GaAl2P3 in Imm2 by GGA-PBE (remark: without LO-TO splitting) => top zone-centre optical mode 431 1/cm
SnGe3Se3Te in Pm, [010] axis strained by +1.5%, remaining dimensions unchanged by HSE06@PBE => calculated band gap Eg 1.04 eV
BaMgAsF in P4/nmm by SevenNet-l3i5+D3(BJ) (machine-learned potential) => cell volume per atom 22.9 Å³ per atom
NbWC2 in Pmm2 by MACE-MPA-0 (machine-learned potential) => cell volume per atom 10.9 Å³ per atom
Y3Sc2InN6 in P2/m by PET-OMat-S+D3(BJ) (machine-learned potential) (remark: without LO-TO splitting) => top zone-centre optical mode 624 1/cm
CoAl in Pmm2, uniaxial strain ε = -2.25% along [001] by GGA-PBE => net magnetic moment μ 0.34 Bohr magnetons per atom
GeSb2Te4 in I-4m2 by GGA-PBE => cell volume per atom 32.2 Å³ per atom
GeBi3InSe7 in P3m1 by r²SCAN+rVV10 => ΔHf -0.44 eV per atom
PbCd5S2Se4 in Cm, uniaxial strain ε = -1.5% along [010] by r²SCAN => strain energy Es 0.936 meV atom⁻¹, uniaxial normal stress (compression negative) -0.607 GPa
SnSiO4 in Cmmm, +3% biaxial (010) strain at constant perpendicular cell length by rigid-ion Morse (force field) => strain energy Es 37.43 meV atom⁻¹, mean biaxial stress (tension positive) 18.38 GPa
awaruite (Ni3Fe), (001) in-plane biaxial strain of +3% by DFT-LDA => DOS near EF (about ±0.2 eV) 0.843 states/eV per atom, spin polarization around the Fermi energy -61.21 %, maximum spin magnetic moment on a single atom 2.784 μ_B [measured: unstrained Ni3Fe (Cu3Au type, Pm-3m): ordered moment = 2.99 μB (for Fe, ordered state)]
C15 MgZn2 in Fd-3m by GGA-PBEsol => lowest Γ-point phonon frequency excluding acoustic modes (imaginary reported as negative) 72.47 1/cm